* perovskite-type BaTiO3 in which cadmium replaces 1 of the barium atoms in 8 formula units, stress-free, space group Cm: r²SCAN+rVV10 (remark: not checked against measurements; functionals give different space groups) average Ba bond length 2.821 angstrom, d_min of Ba bonds 2.731 angstrom, effective coordination number (ECN) of barium 11.8, maximum deviation of barium from its ideal crystallographic position 0.16 angstrom, average Cd bond length 2.522 angstrom, d_min of Cd bonds 2.392 angstrom
* perovskite BaTiO3 with 1 La for Ba and 1 N for O in 8 formula units, lowest arrangement found, stress-free, space group Cm: r²SCAN+rVV10 (remark: not checked against measurements) average Ba bond length 2.830 angstrom, d_min of Ba bonds 2.740 angstrom, effective coordination number (ECN) of barium 11.9, maximum deviation of barium from its ideal crystallographic position 0.11 angstrom, average La bond length 2.727 angstrom, d_min of La bonds 2.584 angstrom